Computed values

When Au on the Pd site (next to 4 Nb and 8 Pd) in ScNbPd6 [P4/mmm] (1/24 substitution) is calculated with r²SCAN, the density of states within about 0.4 eV of the Fermi energy is 0.533 states/eV per atom.
When ScWF6 [Fm-3m] is calculated with BEEF-vdW (remark: doubtful: a missing or small moment may come from starting with too little spin, or none), the density of states within about 0.4 eV of the Fermi energy is 0.953 states/eV per atom.
We ran BEEF-vdW on 1T-vanadium diselenide (remark: doubtful: it relaxed to a cell whose proportions differ from the given one's by over 8%) and found that its density of states within about 0.4 eV of the Fermi energy is 0.664 states/eV per atom, its spin polarization near the Fermi level is 29.54 % and its largest atomic spin magnetic moment is 0.896 Bohr magnetons.
We ran MS0 on a neutral Ba vacancy (14-fold site) in Ba5Sb3 [P63/mcm] (32-atom cell) and found that its density of states within about 0.4 eV of the Fermi energy is 0.310 states/eV per atom.
When Fe on the Co site in MnCo2Al [Fm-3m] (1/16 substitution) is calculated with r²SCAN, the density of states within about 0.4 eV of the Fermi energy is 0.625 states/eV per atom, the spin polarization near the Fermi level is 14.95 %, the total spin moment ms of the cell is 36.64 Bohr magnetons and the largest atomic spin magnetic moment is 2.916 Bohr magnetons.
We ran N12 on MgGa3 [Pm-3m] (remark: doubtful) and found that its density of states within about 0.4 eV of the Fermi energy is 0.411 states/eV per atom.
We ran mTASK on ZrPtAl [P-62m] and found that its density of states within about 0.4 eV of the Fermi energy is 0.500 states/eV per atom.
We ran LDA on Ir5Sn7 [I4mm] and found that its density of states within about 0.4 eV of the Fermi energy is 0.403 states/eV per atom.